Formula	Symmetry	Case	Functional	Mean distance to the nearest neighbour [Å]	Distance between the film's outermost nuclei [Å]	Shortest distance between two atoms [Å]
CaNbIr₂Al(1 0 0)	I4̄m2	4.1 Å film	r²SCAN	2.529	2.165	2.417